Calculated properties

Pt(i) diffusion in cubic TiN in Fm-3m, No. 225 was studied in PBEsol on r2SCAN geometries (remark: not checked against measurements), where its migration barrier (in all three dimensions) equals 0.67 eV, its solution energy at the highest saddle (against bulk Pt) equals 11.72 eV, its energy of the true interstitial above the lowest form, where it takes a host atom's site equals 0.36 eV and its migration barrier as a true interstitial, never resting on a host atom's site equals 0.31 eV. An O atom (bonded to 3 Al at 1.76 to 1.89 Å; 2.7 Å from the defect's centre; 2.4 Å into the amorphous Al2O3 from the interface) at an O vacancy (charge +2; 2.0 Å into the amorphous Al2O3 from the interface) in a stack of amorphous Al2O3 on amorphous InGaZnO4 was studied in r2SCAN ΔSCF on HSE06 geometries (remark: atoms' shifts narrowly missed their lab check; one small model of the interface; includes a wider rearrangement of the stack), where its core-level O 1s binding-energy shift (relative to the same atom without the defect) equals 0.11 eV. the breakup of the free negative ion WBr3⁻ into WBr2⁻ and Br fragments was studied in ωB97M-V//ωB97X-D3(BJ) (remark: not checked against measurements; a ground state's spin is unsure), where its dissociation energy at 0 K equals 3.83 eV. gaseous SiMe2(NCO) (name: (isocyanato)dimethylsilicon) was studied in ωB97X-D3(BJ), where its Hirshfeld charge on the Si atom equals 0.36 e, its Hirshfeld charge on each methyl ligand equals -0.07 e, its Hirshfeld charge on the isocyanato ligand equals -0.23 e, its Hirshfeld spin population on the Si atom equals 0.71, its Hirshfeld spin population on each methyl ligand equals 0.09 and its Hirshfeld spin population on the isocyanato ligand equals 0.10. Within r2SCAN+rVV10//rev-vdW-DF2, SiHBr* → SiH* + Br* on the Si-terminated tetragonal MoSi2(112) surface (remark: not checked against measurements; the surface itself rearranges) is found to have a reaction energy (each species adsorbed separately) of -0.40 eV. Within r2SCAN+rVV10, one Co atom on free-standing monolayer 1T-TiS2 with one S vacancy in the upper face (where it lands from above, in a periodic sheet of 47 atoms) is found to have a work function (on the atom's side) of 5.60 eV. Phosphorus replacing silicon next to zirconium replacing silicon in α-quartz SiO2 (charge +1) was studied in r2SCAN (remark: such values missed their lab check), where its initial-state O 1s binding-energy shift from the perfect crystal (one atom 0.6 Å from the defect's centre) equals 1.82 eV, its initial-state O 1s binding-energy shift from the perfect crystal (one atom 2.3 Å from the defect's centre) equals 2.28 eV, its initial-state O 1s binding-energy shift from the perfect crystal (one atom 2.6 Å from the defect's centre, the lower in value of 2 sorts there) equals 0.56 eV, its initial-state O 1s binding-energy shift from the perfect crystal (one atom 2.6 Å from the defect's centre, the higher in value of 2 sorts there) equals 2.31 eV, its initial-state O 1s binding-energy shift from the perfect crystal (one atom 2.9 Å from the defect's centre, the lower in value of 2 sorts there) equals 0.53 eV and its initial-state O 1s binding-energy shift from the perfect crystal (one atom 2.9 Å from the defect's centre, the higher in value of 2 sorts there) equals 2.23 eV. The band of the Hf-O stretch of O bonded to two Hf (mixed with the skeletal bend at Hf bonded to two Cl and two O; one mode per cell) at the reacting site after the step O-H* + O-HfCl3* → (O)2HfCl2* + HCl (earlier: HfCl4 binds at O-H and loses Cl as HCl) on hydroxylated monoclinic HfO2(-111), with 2.3 terminal OH and 2.3 bridging OH per nm² (1.3 nm² cell) was studied in rev-vdW-DF2 (remark: such values missed their lab check in r2SCAN+rVV10; the product may have lower forms; less sure, as it couples to atoms that were held), where its harmonic wavenumber equals 427 cm-1. Within r2SCAN, an In atom (bonded to 6 O at 2.09 to 2.38 Å) in amorphous In-Ga-Zn oxide (In:Ga:Zn = 3:1:2) (defect-free, quenched sample 6) (remark: such values missed their lab check, which had only other elements; a learned potential made the glass) is found to have a quadrupole coupling C_Q of ¹¹⁵In of -275 MHz and a field-gradient asymmetry η of 0.38. the adjacent V_Mo + H_ads pair (substitutional vanadium plus adatom) in freestanding 1L-MoSe2 (2H) was studied in dielectric-dependent range-separated hybrid r2SCAN, where its most stable charge with Fermi level in mid gap equals 0.00 e, its highest stable charge equals 1 e and its lowest stable charge equals -1 e. Within r2SCAN-D4//ωB97X-D3(BJ), electron-impact ion-pair formation from gas-phase H2NCH2CH2NH2 giving NH2CHCH2NH2⁺ and H⁻ (parent molecule: ethylenediamine) (remark: not checked against measurements) is found to have a thermochemical threshold energy at 0 K of 8.47 eV. The recoil ejection of H from the surface of H-passivated Si(110) (one H per top-layer Si) (kick along the outward normal to the H atom, which has 1 H-Si bond to the surface and is outermost, 1.25 nm² cell at 0 K, one trajectory after a recoil of 3.803 eV) was studied in r2SCAN molecular dynamics, where its rise of the H (at 2.09 fs) equals 0.53 Å, its rise of the H (at 4.69 fs) equals 1.05 Å, its rise of the H (at 8.37 fs) equals 1.55 Å and its rise of the H (at 13.33 fs) equals 2.02 Å. Within PBEsol, the band of the bend of GeH bonded to two Ge (the higher in wavenumber of 2 such; one mode per cell) at the reacting site after the step GeH3* → GeH* + H2(g) (at the two atoms of one dimer (Ge-GeH3 and Ge-H)) on otherwise H-covered Ge(001)-2×1 (2.6 nm² cell) (remark: not checked against measurements; the product may have lower forms) is found to have an infrared intensity (per cell, field normal to the surface) of 1.0 km/mol. Within r2SCAN+rVV10, wz-AlN:Zn,W with 25% Zn and 8.33% W as percentages of all cation sites (stress-free, one quasi-random Al32Zn12W4N48 cell, single domain) (remark: not checked against measurements; the gap is narrow, which makes responses unsure) is found to have an elastic constant C11 of 311 GPa, an elastic constant C12 of 124 GPa, an elastic constant C13 of 104 GPa, an elastic constant C33 of 307 GPa and an elastic constant C44 of 87 GPa. Dicarbonyl(methylcyclopentadienyl)(nitrosyl)molybdenum adsorbed on a full inhibitor layer of acetic acid (bound by AcOH → C2H3O2* + ½ H2; 7.4 per nm²), less one molecule per cell, on clean tungsten (110) surface (1.48 nm² cell, gas at 10 Pa) was studied in transition-state theory on r2SCAN+rVV10 (remark: not checked against measurements; with estimated vibrations), where its log10 of the equilibrium fractional coverage by the intact molecule, ignoring reactions (250 °C) equals -10.1. Within optB88-vdW//rev-vdW-DF2, the reaction Ir(EtCp)(cod)* + H* → Ir(cod)* + EtCpH* on Al/Ir-terminated IrAl(110) (EtCpH: 1-ethylcyclopentadiene, cod: 1,5-cyclooctadiene) (remark: the same calculation in rev-vdW-DF2 missed its lab check; the path may rise further; a lower path, on which other bonds change too, may exist; only an estimate, as no saddle converged) is found to have an activation barrier from the separately adsorbed reactants of 1.76 eV.